First-principles data

MS-PBEl run on tetragonal Ca₂LaY(110) (space group P4mm, #99), 5.3 Å thin film (remark: doubtful: it includes the strain energy of another functional's geometry) finished: specific surface energy = 0.62 J m⁻²
BEEF-vdW run on Sr2Ag4TeS3 (space group Amm2) finished: ΔH_f = -0.79 eV per atom
HSE06 run on Sc3RhGa3Si2 (space group P-62m) finished: theoretical band gap = 0.00 eV
HLE17 run on hexagonal AlC₃Ti₂W₂ (space group P6̄m2, #187) finished: density of states N(E) averaged over approximately E_F ± 0.4 eV = 0.587 states/eV per atom
DD-PBE0 run on rhombohedral Al4C3 (space group R-3m), Mn substituting for Al (site 2 of 2), 1 in 16 finished: theoretical max. energy gap near E_F = 0.938 eV, theoretical energy separation between the highest filled and lowest empty states = 0.000 eV, net magnetic moment of the simulation cell (spin only) = 4 Bohr magnetons, highest spin magnetic moment among all atomic sites = 3.822 Bohr magnetons [experiment: undoped Al4C3 (R-3m): band gap 3.0 eV (approximate value)]
PBEsol run on orthorhombic AuLa₂Rh₂(110) (space group Cmmm, #65), 7.6 Å thin film finished: specific surface energy = 1.25 J m⁻²
rVV10 run on hexagonal NbSe₂ (space group P6₃/mmc, #194), Si_Se center (site 2 of 2), site fraction 1/32 finished: density of states N(E) averaged over approximately E_F ± 0.4 eV = 0.603 states/eV per atom
r²SCAN run on hexagonal As₂MoSc₆(101̄0) (space group P6̄2m, #189), 18.8 Å thin film finished: average nearest-neighbor distance ⟨d_NN⟩ = 2.781 Å, film thickness measured between the outermost atomic centers = 17.29 Å, shortest interatomic distance = 2.678 Å